Calculated properties

We ran DD-PBE0 on potassium sodium indium fluoride (K2NaInF6) (space group Fm-3m, cubic) and found that its computed VBM–CBM gap is 11.38 eV.
We ran LDA on CGaMo2 MAX phase (-1% biaxial strain in the (0001) plane) and found that its D(E) averaged from about 0.2 eV below to about 0.2 eV above EF is 0.527 states/eV per atom, its strain energy per atom is 1.870 meV per atom and its average in-plane stress (tensile positive) is -2.422 GPa.
When COV2 (space group R3m, rhombohedral) is calculated with HSE06, the D(E) averaged from about 0.2 eV below to about 0.2 eV above EF is 0.434 states/eV per atom and the average Fermi velocity is 4.375 10⁵ m/s.
When Zn4Al (space group C2/m) is calculated with r2SCAN, the D(E) averaged from about 0.2 eV below to about 0.2 eV above EF is 0.267 states/eV per atom.
When Se2Sr3Te (space group P-3m1, trigonal) is calculated with PBEsol, the conduction-band effective mass is 0.36 m_e.
When WCr2 (space group Fd-3m) is calculated with PBEsol, the lowest optical phonon frequency at Γ (imaginary shown as negative) is 95.27 cm-1.
We ran r2SCAN+rVV10 on TaSi3C4 (space group R3m) and found that its D(E) averaged from about 0.2 eV below to about 0.2 eV above EF is 0.306 states/eV per atom.
When Nb10CoRh intermetallic (space group C2/m, monoclinic) (-1.5% biaxial strain in the (100) plane) is calculated with r2SCAN (remark: without LO-TO splitting), the highest optical phonon frequency at Γ is 254 cm-1.
When rubidium cesium bromide (RbCsBr2) (space group R-3m, rhombohedral) is calculated with r2SCAN, the volume is 45.1 Å³ per atom.
We ran r2SCAN on L10 FeCo (space group P4/mmm) and found that its density is 8.342 g/cc, its mean nearest-neighbour distance is 2.457 Å, its lattice parameter a is 2.837 Å, its c is 2.838 Å and its average Fe-site bond length (12 nearest neighbors) is 2.584 Å. In experiments on FeCo (phase not stated), the density is 8.3 g/cm³ (Permendur, nominal 50% Co).
We ran HSE06 on palladium platinum antimonide (PdPt2Sb2) (space group R-3m, rhombohedral) and found that its K0 is 136 GPa.
We ran PBEsol on BiGa2Sb5Sn2Zn2 (space group C2, monoclinic) and found that its lowest optical phonon frequency at Γ (imaginary shown as negative) is 33.60 cm-1.